## α-Al2O3(0001) hydroxylated to 15.3 bridge-bonded OH per nm², ordered monolayer of the silanetriol C12H12O3Si (O-H* + R-Si(OH)3 → O-Si(OH)2R* + H2O, R = biphenyl-4-yl), 5.11 molecules per nm², 2 per cell
rev-vdW-DF2 results
remark: this kind of calculation missed its lab check; such tilts were far too large; the silanes aren't cross-linked
average tail tilt angle from the surface normal: 12.5 deg

## bare (100)-oriented copper surface, ordered monolayer of the carboxylic acid C13H26O2 (R-COOH → RCOO* + ½ H2, R = dodecyl), 5.26 molecules per nm², 2 per cell
rev-vdW-DF2 results
remark: this kind of calculation missed its lab check; such tilts were far too large
average tail tilt angle from the surface normal: 30 deg